DFT results

- CoSi2 in Fm-3m, freestanding 3.99-nm-thick (111)-oriented thin film, 39 atomic planes, Si termination top and bottom, bulk-truncated d_12(Si–Co) = 0.77 Å, 300 K, I ∥ [1-21]: PBEsol on rescaled r²SCAN geometries (remark: not checked against measurements) G_ball/W (ΔE_F = -0.2 eV) 41.6 G₀/nm, G_ball/W (ΔE_F = -0.1 eV) 39.6 G₀/nm, G_ball/W (ΔE_F = +0.1 eV) 36.8 G₀/nm, G_ball/W (ΔE_F = +0.2 eV) 34.3 G₀/nm
- hydroxylated hexagonal La2O3(0001) (10.0 OH nm⁻²), reaction O-H* + Ta(NtBu)(NEt2)3 → O-Ta(NtBu)(NEt2)2* + HNEt2 (first ligand exchange), periodic surface cell, 1.20 nm²: r²SCAN+rVV10 (remark: this method missed its lab check on barriers; crowded by its periodic images) barrier height referenced to the adsorbed state 0.32 eV, E_TS relative to separated reactants -1.28 eV, E_a,rev (from adsorbed products) 0.17 eV